Simulation summary

Compound & Case & Method & Remark & E(Ti interstitial or interstitialcy) − E(most stable Ti state there) [eV] \\
\hline
interfacial diffusion of Ti at the Cu(111)/TaN(0001) coincidence interface with N-terminated WC-type TaN & 4:3 supercell match, relative rotation 30°, with the strain (-0.6% and -0.6%) applied to TaN & r2SCAN & this method missed its lab check; an idealized interface; may depend on the cell's width & 2.83 \\